Calculations on an O atom (bonded to 2 In and 2 Zn; 2.89 Å from the defect) at an O vacancy holding one H (charge -1; as H on metal; the missing O was bonded to 2 In and 1 Zn; nearest metals In at 1.4 Å, In at 2.0 Å, Zn at 3.1 Å, Zn at 3.2 Å and In at 3.7 Å) in amorphous In-Zn mixed oxide with a molar In-to-Zn ratio of 2:1 with r2SCAN (remark: not checked against measurements; a learned potential made the glass; metals trap two of the electrons, and in HSE06 such forms are almost never as stable as charge +1; includes a lasting rearrangement of the glass; without the cell's charged background, about 0.2 eV higher per unit of positive charge; with the core hole its sign may differ) yield an initial-state contribution to the O 1s binding energy shift from the average over O atoms in the defect-free film of -0.35 eV and an O 1s BE shift (initial state only, same atom, defective minus pristine) of -0.16 eV. With LAK on r2SCAN geometries, we obtain for F-43m GaSb containing 5.5×10²⁰ cm⁻³ of Cd_Ga defects (3.12% of Ga sites) (periodic array of neutral dopants, at the undoped r2SCAN+rVV10 lattice, no spin-orbit coupling) (remark: not checked against measurements) a depth of E_F below the valence-band edge for rigid undoped-host bands with the same hole count of 0.255 eV and a rigid-band DOS at E_F of the host at the same p-type carrier concentration of 3.4e+21 per eV per cm³. Calculations on the (Ga_{Ge} + N_{Ge}) complex in α-germanium (at the measured lattice, charge -1, spin 1/2, about C3v symmetry, nucleus: Ge with 4 Ge at 2.45 to 2.46 Å, 9.67 Å from the atom with the most spin, mean of 3 alike) with DD-PBE0 on HSE06 geometries (remark: the cell is far too small for this state; sensitive to the k-mesh; rough, as it's sensitive to the k-mesh; the isotropic part lacks core polarization) yield a ⁷³Ge Fermi contact hyperfine interaction of -7.54 MHz and a ⁷³Ge axial hyperfine parameter b (defined by A∥ = a + 2b) of -0.16 MHz. Calculations on SiH3SiH2SiH2 adsorbed on Si-terminated C54-TiSi2(111) precovered with 5.9 I per nm² (1.36 nm² cell) with rev-vdW-DF2 (remark: this method missed its lab check on clean surfaces; the surface itself rearranges; an adsorbed state may be short-lived; the layer has a lower arrangement that the search missed) yield an energy of formation from SiH4(g) and H2(g) of -0.57 eV and a change in adsorption energy relative to the clean surface (positive = weaker binding) of 0.23 eV. Calculations on CH3CH2O adsorbed on Mo(110) precovered with 1.1 PhMe per nm² (1.75 nm² cell) with rev-vdW-DF2 (remark: this method missed its lab check on clean surfaces) yield a formation energy referenced to gas-phase CH4, H2O and H2 of -0.09 eV. With RPBE//r2SCAN+rVV10, we obtain for the removal of one surface atom as RhF(g) on initially bare Rh(111), after adsorbing 16.1 F per nm² (0.75 nm² cell) (remark: not checked against measurements; a rebuilt layer, which a real surface needn't reach; an upper bound; r2SCAN+rVV10's magnetism here may be an artefact) a ΔE_removal at the most favorable site found, with any ligands drawn from the surface of 3.72 eV. With HSE06 ΔSCF, we obtain for an O atom (bonded to 4 La at 2.25 to 3.14 Å; 6.3 Å from the defect's centre; 4.9 Å into the amorphous La2O3 from the other interface) at an O vacancy (charge +1; spin moment 1 μB; 3.5 Å into the amorphous La2O3 from the interface) in a stack of amorphous La2O3 on amorphous HfO2 (remark: atoms' shifts narrowly missed their lab check; one small model of the interface; the mean of any spin-split line) a ΔE_B(O 1s) relative to the same atom in the defect-free system of 0.09 eV. With rev-vdW-DF2//r2SCAN+rVV10, we obtain for hexafluorobutadiene adsorbed on GaN(0001), with NH2 on three in four of the top Ga atoms and NH3 on the rest (coverage 0.95 per nm², intact) (remark: not checked against measurements; the slab has an unscreened polarization field; at best metastable, as a reacted form is lower in r2SCAN+rVV10) an adsorption energy (negative if bound) of -0.35 eV. Calculations on Ge on Al's site next to La on Al's site in alpha-Al2O3 (space group R-3c) (charge 0, spin 1/2, about C1 symmetry, nucleus: O with 3 Al at 1.84 to 1.98 Å, 1 Ge at 2.15 Å and 1 La at 2.82 Å, 2.15 Å from the atom with the most spin) with HSE06 (remark: this charge is never the stable one) yield an isotropic hyperfine parameter a for ¹⁷O of -141 MHz, a uniaxial hyperfine constant b of the oxygen-17 nucleus (A∥ = a + 2b) of -22.1 MHz, a C_Q(¹⁷O) of 1.80 MHz, a η_Q of 0.27, a N↑ − N↓ in the atom's Voronoi cell of 0.137 electrons and an integrated s spin density inside the atomic PAW sphere of 0.016 electrons. Calculations on the process 1/2 Mo2Cl10 (solid) → MoCl5 (gas) (molecular crystal, space group P21/c, 4 formula units per primitive cell) with r2SCAN+rVV10//rev-vdW-DF2 (remark: the same calculation in rev-vdW-DF2 missed its lab check on differences between like compounds; the crystal's electronic state is unsure) yield an E_sub (no ZPE or thermal corrections) of 96.6 kJ mol⁻¹ and a ΔH_sub(298 K) of 91.9 kJ mol⁻¹. Calculations on the (Ag_{Zn} + Ga_{Zn}) complex in wurtzite zinc monoxide (charge 0, atom: Ga with 4 O at 1.82 to 1.88 Å, part of the defect) with r2SCAN yield a ground-state partial charge on gallium from Bader analysis of 1.86 e. Calculations on the aqueous conversion of [Sn(NH3)(H2O)4]²⁺ (roughly square pyramidal, singlet) to [Sn(NH3)(H2O)5]²⁺ (pentagonal pyramidal, singlet) (balanced by liquid water) with r2SCAN-D4/SMD//B3LYP-D4 with no outer waters (remark: not checked against measurements) yield a ΔG° at 25 °C of 2.6 kJ mol⁻¹. With r2SCAN, we obtain for Si on Y's site in cubic Y2O3 (space group Ia-3) (on the Y site with 6 O neighbours at a mean 2.28 Å, net spin 1 μB at charge 0 and 0 μB at charge -1, in a metastable form at charge 0) (remark: it has rearranged away from the named sites; one charge is never the lowest (negative U); the host also self-traps holes; such energies were too low in their lab check) an E_em^vert (h⁺ capture, initial q = -1) of 1.69 eV and a vertical excitation energy from the VBM to the defect level, initial charge state 0 of 4.44 eV. With RPBE//r2SCAN+rVV10, we obtain for the reaction Al* + 3 F* + 2 N2H4(g) → AlF3(N2H4)2(g) at the added Al atom (originally bonded to 5 F) on α-AlF3(01-12) with one added AlF3 unit (1.92 nm² cell) (remark: not checked against measurements) an overall reaction energy per atom removed of -0.30 eV. With rev-vdW-DF2, we obtain for the band of the umbrella of CH3 bonded to Si (3 modes per cell) at the reacting site after the step SiMe3(NMe2) → SiMe3* + NMe2* on bare monoclinic ZrO2(-111) (1.3 nm² cell) (remark: not checked against measurements; the product may have lower forms) an infrared band strength per cell for out-of-plane polarisation of 12 km/mol. Calculations on chd adsorbed on Ir(111) precovered with 1.9 (MeCp) per nm² (1.61 nm² cell, chd: 1,3-cyclohexadiene) with RPBE//rev-vdW-DF2 (remark: the same calculation in rev-vdW-DF2 missed its lab check on clean surfaces) yield an adsorption energy E_ads (negative = bound) of -0.10 eV. With r2SCAN+rVV10, we obtain for an F atom (bonded to W, and to 2 Hf of the surface; one of 2 alike) of intact adsorbed WF6 on clean monoclinic HfO2(001) surface (coverage 0.95 per nm²) (remark: the surface is metastable, as it has a lower form; at best metastable, as a reacted form is lower; a bond of the surface opens) a F-W bond distance of 2.12 Å, a shortest F(adsorbate)–Hf(surface) bond length of 2.36 Å, a longest F–Hf bond length to the surface of 2.37 Å and a vertical offset Δz from the highest non-H atom of the pre-adsorption surface of 0.5 Å. With r2SCAN on HSE06 geometries, we obtain for Ag on Si's site in beta-Si3N4 (space group P63/m) (charge 0, spin 3/2, about Cs symmetry, nucleus: N with 2 Si at 1.71 Å and 1 Ag at 2.05 Å, 3.07 Å from the atom with the most spin) a ¹⁴N nuclear quadrupole coupling constant of 2.28 MHz and a N↑ − N↓ in the atom's Voronoi cell of 0.457 electrons. Calculations on polar orthorhombic (Pca21) HfO2 with La on 6.25% of the cation sites and compensating vacancies on 1.56% of the O sites (clamped to the polar phase's (001) plane at +3% biaxial strain, in its own lowest orientation, one quasi-random Hf30La2O63 cell) with PBEsol (remark: not checked against measurements) yield a calculated E_g (counting any defect levels) of 3.60 eV. Calculations on one Ni adatom at the triangular-microfaceted B step of the Hf(0001) surface with r2SCAN+rVV10 (remark: this method missed its lab check on barriers; the slab's magnetism may be an artefact) yield an energy barrier for hops parallel to the step, at its lower edge of 0.165 eV, an E_a for step descent by hopping (initial state at the upper step edge) of 1.409 eV and a step-descent barrier by exchange, from the upper step edge of 0.575 eV. Calculations on an In atom (bonded to 5 O at 2.02 to 2.36 Å) in In-Ga-Zn oxide (amorphous, 10:1:1 metal atomic ratio) (defect-free, quenched sample 7) with r2SCAN (remark: such values missed their lab check, which had only other elements; a learned potential made the glass) yield a ¹¹⁵In quadrupolar coupling constant C_Q of 310 MHz and an asymmetry parameter η of the electric field gradient tensor of 0.81. With r2SCAN, we obtain for F-43m SiGe containing 7.3×10²⁰ cm⁻³ of S_Ge defects (3.12% of Ge sites) (ordered alloy, periodic array of neutral dopants, at the undoped r2SCAN lattice, site symmetry -43m, no spin-orbit coupling) (remark: not checked against measurements; another form is close in energy, and other methods may prefer it; its carriers are neither clearly free nor bound) a calculated mean energy of the in-gap dopant band (VBM = 0) of 0.75 eV, a calculated lower edge of the impurity band (IB) in the bandgap relative to E_V of 0.28 eV, a calculated energy above the VBM of the top of the impurity band in the bandgap of 0.94 eV, an in-gap impurity band filling of 91 %, a S site-projected character of the impurity band (IB) within the bandgap of 14 % and a percentage of the dopant-induced band in the gap residing on the atoms next to sulfur of 35 %. Calculations on the Pd_{i} defect in zircon (ZrSiO4) (with the pure elements as reservoirs) with HSE06 (remark: a lower state may be missing; a hybrid suits this metal reservoir poorly; not checked against measurements) yield an energy of defect formation with the Fermi level at the gap centre of 4.74 eV, an equilibrium charge state for a mid-gap Fermi level of 1 e, a formation energy (charge +4, Fermi level at VBM) of -2.51 eV, a formation energy (charge +3, Fermi level at VBM) of -1.98 eV, a formation energy (charge +2, Fermi level at VBM) of -0.78 eV and a formation energy (charge +1, Fermi level at VBM) of 1.51 eV. With HISS, we obtain for a vacancy of C next to interstitial H in 4H-SiC (space group P63mc) (on the quasi-cubic site of C, net spin 0 μB at charge +1 and 1 μB at charge 0) a total mass-weighted distortion ΔQ (+1/0) of 1.26 amu^½ Å and a max. atomic displacement, +1/0 of 0.26 Å. Calculations on the reaction Si-CH3 + CH3OH → Si-OCH3 + CH4 of one molecule with one Si-CH3 bond in amorphous porous organosilicate (SiCOH) with a 2:3 molar ratio of methyl groups to silicon (Si27C18O45H54 structural model) (at one 1.85 Å bond picked for a low product, with the attacked Si bonded to 3 O and 1 C, and the leaving C to 3 H and 1 Si at angles of 111°, 111° and 112° to the bond, before the molecule comes) with r2SCAN+rVV10 (remark: the glass is a bond-switching model) yield a q_Bader(attacked Si) of 3.15 e and a Bader charge on the leaving C atom of -0.73 e. Calculations on B substituting for Si at the coincidence interface of Si-terminated CoSi2(111) with Ti(0001) (one solute atom per 0.86 nm², matched at 7:12 surface cells, rotated by 10.9°, Ti strained by -2.2% and -2.2%) with RPBE (remark: the same calculation in r2SCAN missed its lab check; an idealized interface, with no sites tried inside the Ti; the partner has distorted; the fracture surfaces are metastable; may depend strongly on the coverage; the interface was relaxed in a higher electronic state; the conductor would break within itself first) yield a Rice-Wang embrittlement energy per solute atom, signed negative for embrittlers and positive for cohesion enhancers, solute ending up on the CoSi2 fracture surface of 0.56 eV. With TASK, we obtain for N_O with added H near the a-HfO2/a-In3GaZn2O8 interface (2.6 Å into the amorphous In3GaZn2O8 from interface 1) (remark: one site in one model; a metastable level in HSE06; the glass itself may hold the carrier; the passivant doesn't stay bonded at the defect; a nearby site is lower; a lower state of another sort isn't counted; includes a wider rearrangement of the stack; the same calculation in HSE06 missed its lab check) an ε(+5/+4) − E_VBM, a-In3GaZn2O8 of 1.17 eV. Calculations on the gas-phase dissociative electron attachment e⁻ + InCl3(NCMe) → InCl2(NCMe) + Cl⁻ (NCMe: acetonitrile) with CCSD(T)//ωB97X-D3(BJ) (remark: not checked against measurements) yield a thermodynamic threshold (T = 0 K) of 0.48 eV. With LDA, we obtain for α-In2Se3-prototype monolayer AlInS2Se (top to bottom S-In-Se-Al-S) (the polar form is the one with its fourfold metal below, in the reversed form with its fourfold metal above, on the polar form's lattice) (remark: not checked against measurements) an energy relative to the polar phase of -25.50 meV per 5-atom cell and an electrostatic potential offset of the upper vacuum from the lower vacuum of 1.476 V. With HISS, we obtain for interstitial O near the interface of orthorhombic Hf0.5Zr0.5O2(100) on amorphous SiO2 (0.8 Å into the amorphous SiO2 from interface 2, bonded to 1 O + 1 Si at charge +2, bonded to 1 Hf + 2 Si at charge -2) (remark: one site in one model; a metastable level in HSE06; the same calculation in HSE06 missed its lab check) an E_t − E_V (0/-1, o-Hf0.5Zr0.5O2) of 4.04 eV. With rev-vdW-DF2, we obtain for Sc in place of one Pt atom 1.0 Å below the Si-terminated PtSi(011) surface (axes b < a < c, Sc relaxes off the site) a height h of Sc above the top atoms of the bare surface of -0.17 Å, a Sc displacement from the ideal lattice site of 0.85 Å, a nearest-neighbor Sc–Si distance of 2.60 Å, a nearest-neighbor Sc–Pt distance of 2.80 Å, a Bader charge on Sc of 1.45 e and a maximum host-atom displacement Δr_max of 0.29 Å. Calculations on an O atom (neighbours In at 2.07 Å (which has 5 O), In at 2.12 Å (6 O), In at 2.15 Å (6 O); 2.21 Å from the defect) at an O vacancy (charge +2; the missing O was bonded to 3 In; nearest metals In at 2.0 Å, In at 2.1 Å, In at 2.2 Å, In at 3.4 Å and In at 3.6 Å) in amorphous In2O3 with LAK ΔSCF on r2SCAN geometries (remark: not checked against measurements; a learned potential made the glass; without the cell's charged background, about 0.2 eV higher per unit of positive charge) yield a ΔE_B(O 1s) with respect to the pristine-film O average of 0.37 eV.